{"formula": "isolated system of one neutral potassium atom and one neutral copper atom", "case": "lowest-energy electronic solution found, vs. two non-interacting atoms", "xc": "scalar-relativistic Hartree-Fock", "remark": "not checked against measurements", "pair potential V(r) at r = 0.2 Å [eV]": 10323.0, "pair potential V(r) at r = 0.25 Å [eV]": 6366.5, "pair potential V(r) at r = 0.3 Å [eV]": 4087.8, "pair potential V(r) at r = 0.35 Å [eV]": 2751.4, "pair potential V(r) at r = 0.4 Å [eV]": 1939.5, "pair potential V(r) at r = 0.45 Å [eV]": 1419.1}
{"formula": "isolated system of one neutral zirconium atom and one neutral antimony atom", "case": "lowest-energy electronic solution found, vs. two non-interacting atoms", "xc": "scalar-relativistic ωB97M-V", "remark": "not checked against measurements", "pair potential V(r) at r = 2.4 Å [eV]": -1.960}
{"formula": "an isolated pair of neutral Li and Os atoms", "case": "lowest electronic state found, relative to the separate atoms", "xc": "scalar-relativistic LDA", "remark": "not checked against measurements; lacks spin-orbit coupling, which matters here", "pair potential V(r) at r = 1.3 Å [eV]": 5.474, "pair potential V(r) at r = 1.4 Å [eV]": 2.915, "pair potential V(r) at r = 1.5 Å [eV]": 1.247, "pair potential V(r) at r = 1.6 Å [eV]": 0.098, "pair potential V(r) at r = 1.8 Å [eV]": -1.394, "pair potential V(r) at r = 2 Å [eV]": -2.154}
{"formula": "an isolated pair of neutral Cr and I atoms", "case": "lowest electronic state found, relative to the separate atoms", "xc": "scalar-relativistic PBE0", "remark": "not checked against measurements", "pair potential V(r) at r = 0.7 Å [eV]": 642.8, "pair potential V(r) at r = 0.8 Å [eV]": 404.1, "pair potential V(r) at r = 0.9 Å [eV]": 264.2, "pair potential V(r) at r = 1 Å [eV]": 174.1, "pair potential V(r) at r = 1.1 Å [eV]": 114.3, "pair potential V(r) at r = 1.2 Å [eV]": 75.53}
{"formula": "isolated system of one neutral beryllium atom and one neutral zirconium atom", "case": "lowest-energy electronic solution found, vs. two non-interacting atoms", "xc": "scalar-relativistic MP2", "remark": "not checked against measurements", "pair potential V(r) at r = 0.1 Å [eV]": 10962.9, "pair potential V(r) at r = 0.125 Å [eV]": 7563.7, "pair potential V(r) at r = 0.15 Å [eV]": 5464.2, "pair potential V(r) at r = 0.2 Å [eV]": 3173.2, "pair potential V(r) at r = 0.25 Å [eV]": 2056.2, "pair potential V(r) at r = 0.3 Å [eV]": 1417.8}
{"formula": "an isolated pair of neutral H and Hf atoms", "case": "lowest electronic state found, relative to the separate atoms", "xc": "scalar-relativistic LDA", "remark": "not checked against measurements", "pair potential V(r) at r = 0.07 Å [eV]": 7912.5, "pair potential V(r) at r = 0.1 Å [eV]": 4513.8, "pair potential V(r) at r = 0.125 Å [eV]": 3098.5, "pair potential V(r) at r = 0.15 Å [eV]": 2229.2, "pair potential V(r) at r = 0.2 Å [eV]": 1247.2, "pair potential V(r) at r = 0.25 Å [eV]": 754.2}
{"formula": "isolated system of one neutral nickel atom and one neutral arsenic atom", "case": "lowest-energy electronic solution found, vs. two non-interacting atoms", "xc": "scalar-relativistic CCSD(T)", "remark": "not checked against measurements", "pair potential V(r) at r = 1.3 Å [eV]": 20.59, "pair potential V(r) at r = 1.4 Å [eV]": 11.72, "pair potential V(r) at r = 1.5 Å [eV]": 6.118, "pair potential V(r) at r = 1.6 Å [eV]": 2.622, "pair potential V(r) at r = 1.8 Å [eV]": -0.748, "pair potential V(r) at r = 2 Å [eV]": -1.702}
{"formula": "isolated system of one neutral hydrogen atom and one neutral titanium atom", "case": "lowest-energy electronic solution found, vs. two non-interacting atoms", "xc": "scalar-relativistic LDA", "remark": "not checked against measurements", "pair potential V(r) at r = 0.05 Å [eV]": 4495.7, "pair potential V(r) at r = 0.07 Å [eV]": 2868.0, "pair potential V(r) at r = 0.1 Å [eV]": 1710.9, "pair potential V(r) at r = 0.125 Å [eV]": 1212.4, "pair potential V(r) at r = 0.15 Å [eV]": 905.5, "pair potential V(r) at r = 0.2 Å [eV]": 558.9}
{"formula": "isolated system of one neutral selenium atom and one neutral osmium atom", "case": "lowest-energy electronic solution found, vs. two non-interacting atoms", "xc": "scalar-relativistic CCSD(T)", "remark": "not checked against measurements; lacks spin-orbit coupling, which matters here", "pair potential V(r) at r = 1.8 Å [eV]": 0.307, "pair potential V(r) at r = 2 Å [eV]": -2.631}
{"formula": "isolated system of one neutral boron atom and one neutral silicon atom", "case": "lowest-energy electronic solution found, vs. two non-interacting atoms", "xc": "scalar-relativistic Hartree-Fock", "remark": "not checked against measurements", "pair potential V(r) at r = 1.3 Å [eV]": 6.066, "pair potential V(r) at r = 1.4 Å [eV]": 2.511, "pair potential V(r) at r = 1.5 Å [eV]": 0.161, "pair potential V(r) at r = 1.6 Å [eV]": -1.255}
{"formula": "isolated system of one neutral strontium atom and one neutral lanthanum atom", "case": "lowest-energy electronic solution found, vs. two non-interacting atoms", "xc": "scalar-relativistic Hartree-Fock", "remark": "not checked against measurements", "pair potential V(r) at r = 2.4 Å [eV]": 3.057, "pair potential V(r) at r = 2.6 Å [eV]": 1.746, "pair potential V(r) at r = 2.8 Å [eV]": 1.010, "pair potential V(r) at r = 3 Å [eV]": 0.549}
{"formula": "an isolated pair of neutral Sr and Hf atoms", "case": "lowest electronic state found, relative to the separate atoms", "xc": "scalar-relativistic CCSD(T)", "remark": "not checked against measurements; lacks spin-orbit coupling, which matters here", "pair potential V(r) at r = 1.1 Å [eV]": 145.7, "pair potential V(r) at r = 1.2 Å [eV]": 96.81, "pair potential V(r) at r = 1.3 Å [eV]": 65.02, "pair potential V(r) at r = 1.4 Å [eV]": 44.11, "pair potential V(r) at r = 1.5 Å [eV]": 30.20, "pair potential V(r) at r = 1.6 Å [eV]": 20.82}
{"formula": "isolated system of one neutral neon atom and one neutral gold atom", "case": "lowest-energy electronic solution found, vs. two non-interacting atoms", "xc": "scalar-relativistic CCSD(T)", "remark": "not checked against measurements", "pair potential V(r) at r = 2.2 Å [eV]": 0.673, "pair potential V(r) at r = 2.4 Å [eV]": 0.335, "pair potential V(r) at r = 2.6 Å [eV]": 0.161, "pair potential V(r) at r = 2.8 Å [eV]": 0.072}
{"formula": "isolated system of one neutral scandium atom and one neutral iodine atom", "case": "lowest-energy electronic solution found, vs. two non-interacting atoms", "xc": "scalar-relativistic r2SCAN", "remark": "not checked against measurements", "pair potential V(r) at r = 1.2 Å [eV]": 84.31, "pair potential V(r) at r = 1.3 Å [eV]": 57.91, "pair potential V(r) at r = 1.4 Å [eV]": 39.92, "pair potential V(r) at r = 1.5 Å [eV]": 27.14, "pair potential V(r) at r = 1.6 Å [eV]": 18.00, "pair potential V(r) at r = 1.8 Å [eV]": 6.463}
{"formula": "an isolated pair of neutral S and Rh atoms", "case": "lowest electronic state found, relative to the separate atoms", "xc": "scalar-relativistic r2SCAN", "remark": "not checked against measurements", "pair potential V(r) at r = 2 Å [eV]": -3.880}
{"formula": "isolated system of one neutral aluminum atom and one neutral rubidium atom", "case": "lowest-energy electronic solution found, vs. two non-interacting atoms", "xc": "scalar-relativistic CCSD(T)", "remark": "not checked against measurements", "pair potential V(r) at r = 0.6 Å [eV]": 575.7, "pair potential V(r) at r = 0.7 Å [eV]": 343.1, "pair potential V(r) at r = 0.8 Å [eV]": 220.0, "pair potential V(r) at r = 0.9 Å [eV]": 149.9, "pair potential V(r) at r = 1 Å [eV]": 105.1, "pair potential V(r) at r = 1.1 Å [eV]": 74.13}